1. monoclinic MnFeCo2 [P2/m], under uniaxial strain of +2% in the [100] direction: MEAM (force field) average volume per atom 11.5 Å³ per atom
2. Li4ZrTiSi2O10 [P4mm], +2.4% biaxial strain in the (001) plane: PBEsol CBM effective mass 2.02 m0